SiBr3I/TaSi2(10-12) (Si-terminated) was studied in detailed balance with unit sticking on rev-vdW-DF2 (remark: this method missed its lab check on binding energies), where its log10(k_d/s⁻¹) for desorption at 200 °C equals 11.6, its log10(k_d/s⁻¹) for desorption at 300 °C equals 12.5 and its log10(k_d/s⁻¹) for desorption at 400 °C equals 13.1.
RhCl(PF3)2 adsorbed on Al/Rh-terminated RhAl(110) was studied in detailed balance with unit sticking on r2SCAN+rVV10//rev-vdW-DF2 (remark: the same calculation in rev-vdW-DF2 missed its lab check on binding energies; some starts fell apart, so it may be short-lived), where its log10(k_d/s⁻¹) for desorption at 200 °C equals -17.2, its log10(k_d/s⁻¹) for desorption at 300 °C equals -11.2 and its log10(k_d/s⁻¹) for desorption at 400 °C equals -7.0.
Within detailed balance with unit sticking on r2SCAN+rVV10//rev-vdW-DF2, Ru(10-11) with adsorbed CH3CCH (remark: the same calculation in rev-vdW-DF2 missed its lab check on binding energies) is found to have a log10(k_d/s⁻¹) for desorption at 200 °C of -21.0, a log10(k_d/s⁻¹) for desorption at 300 °C of -14.3 and a log10(k_d/s⁻¹) for desorption at 400 °C of -9.7.
Within detailed balance with unit sticking on r2SCAN+rVV10//rev-vdW-DF2, HF adsorbed on Al-terminated theta-CuAl2(001) (remark: the same calculation in rev-vdW-DF2 missed its lab check on binding energies; some starts fell apart, so it may be short-lived) is found to have a log10(k_d/s⁻¹) for desorption at 200 °C of 11.6, a log10(k_d/s⁻¹) for desorption at 300 °C of 12.0 and a log10(k_d/s⁻¹) for desorption at 400 °C of 12.3.